Calculated properties

[an independent-particle absorption spectrum (r2SCAN+rVV10, shifted to HSE06's gap)] ordered Ga0.5Al0.5Se in R3m: Δn(589 nm) = 0.017, index of refraction at 589 nm = 2.76, calculated offset of the absorption edge above Eg = 0.70 eV
[an independent-particle absorption spectrum (r2SCAN, shifted to HSE06's gap)] CaZnTi2O6 in P42/nmc: Δn(589 nm) = 0.019, index of refraction at 589 nm = 2.39, calculated offset of the absorption edge above Eg = 0.31 eV
[r2SCAN] BaCdOTe in Cmc2_1, gap: own, wavelength: 589, thickness: 500: Δn(589 nm) = 0.356
[an independent-particle absorption spectrum (r2SCAN, shifted to HSE06's gap)] Ti2SnO5 in P21/c: Δn(589 nm) = 0.048, index of refraction at 589 nm = 2.56, calculated offset of the absorption edge above Eg = 0.30 eV
[an independent-particle absorption spectrum (r2SCAN, shifted to HSE06's gap)] monoclinic zinc molybdate: Δn(589 nm) = 0.229, index of refraction at 589 nm = 2.48, calculated offset of the absorption edge above Eg = 0.08 eV
[an independent-particle absorption spectrum (r2SCAN+rVV10, shifted to HSE06's gap)] NaCuS in P-6m2: Δn(589 nm) = 0.557, index of refraction at 589 nm = 2.54, calculated offset of the absorption edge above Eg = 0.15 eV
[an independent-particle absorption spectrum (r2SCAN, shifted to HSE06's gap)] stibiocolumbite (NbSbO4): Δn(589 nm) = 0.044, index of refraction at 589 nm = 2.41, calculated offset of the absorption edge above Eg = 0.10 eV; vs experiment: refractive index = 2.4588 (stibiocolumbite, at 589 nm, greatest principal value, natural mineral, may contain Ta)
[an independent-particle absorption spectrum (r2SCAN+rVV10, shifted to HSE06's gap)] cesium antimony bromide (Cs3Sb2Br9) in P-3m1: Δn(589 nm) = 0.019, index of refraction at 589 nm = 2.44, calculated offset of the absorption edge above Eg = 0.04 eV
[an independent-particle absorption spectrum (r2SCAN, shifted to HSE06's gap)] ordered Ba0.5Sr0.5Cu2O2 in I-4m2: Δn(589 nm) = 0.058, index of refraction at 589 nm = 2.36, calculated offset of the absorption edge above Eg = 0.19 eV
[an independent-particle absorption spectrum (r2SCAN+rVV10, shifted to HSE06's gap)] GeTe in Cmc21: Δn(589 nm) = 2.559, index of refraction at 589 nm = 5.51, calculated offset of the absorption edge above Eg = 0.44 eV; vs experiment: GeTe (R3m): refractive index = 6 (polycrystal, 298 K, zero-frequency limit, electronic part only)
[an independent-particle absorption spectrum (r2SCAN, shifted to HSE06's gap)] Hf2TaO2N3 in Cmcm: Δn(589 nm) = 0.448, index of refraction at 589 nm = 2.54, calculated offset of the absorption edge above Eg = 0.03 eV
[an independent-particle absorption spectrum (r2SCAN+rVV10, shifted to HSE06's gap)] CsAg3Te2 in C2/m: Δn(589 nm) = 0.400, index of refraction at 589 nm = 3.17, calculated offset of the absorption edge above Eg = 0.25 eV
[an independent-particle absorption spectrum (r2SCAN, shifted to HSE06's gap)] niobium dioxyfluoride (NbO2F) in Imma: Δn(589 nm) = 0.782, index of refraction at 589 nm = 2.25, calculated offset of the absorption edge above Eg = 0.35 eV
[an independent-particle absorption spectrum (r2SCAN+rVV10, shifted to HSE06's gap)] SnTa2O6 in C2/c: Δn(589 nm) = 0.188, index of refraction at 589 nm = 2.43, calculated offset of the absorption edge above Eg = 0.11 eV; vs experiment: refractive index = 2.499 (at 589 nm, greatest principal value)
[an independent-particle absorption spectrum (r2SCAN+rVV10, shifted to HSE06's gap)] BaP2 in P2_1/c: Δn(589 nm) = 0.476, index of refraction at 589 nm = 3.65, calculated offset of the absorption edge above Eg = 0.38 eV
[an independent-particle absorption spectrum (r2SCAN, shifted to HSE06's gap)] barium dititanate (BaTi2O5) in C2/m: Δn(589 nm) = 0.046, index of refraction at 589 nm = 2.25, calculated offset of the absorption edge above Eg = 0.59 eV
[an independent-particle absorption spectrum (r2SCAN, shifted to HSE06's gap)] RbBrF6 in R-3m: Δn(589 nm) = 0.015, index of refraction at 589 nm = 1.74, calculated offset of the absorption edge above Eg = 0.04 eV
[an independent-particle absorption spectrum (r2SCAN+rVV10, shifted to HSE06's gap)] Al3AsSe3 in Cm: Δn(589 nm) = 0.033, index of refraction at 589 nm = 2.62, calculated offset of the absorption edge above Eg = 1.10 eV
[an independent-particle absorption spectrum (r2SCAN, shifted to HSE06's gap)] Ba2MgMoN4 in I-4: Δn(589 nm) = 0.185, index of refraction at 589 nm = 2.58, calculated offset of the absorption edge above Eg = 0.12 eV
[an independent-particle absorption spectrum (r2SCAN+rVV10, shifted to HSE06's gap)] LuWSe2Br3 in C2: Δn(589 nm) = 0.559, index of refraction at 589 nm = 2.73, calculated offset of the absorption edge above Eg = 0.00 eV
[an independent-particle absorption spectrum (r2SCAN, shifted to HSE06's gap)] BaAsS3 in P2_1/c: Δn(589 nm) = 0.052, index of refraction at 589 nm = 2.38, calculated offset of the absorption edge above Eg = 0.09 eV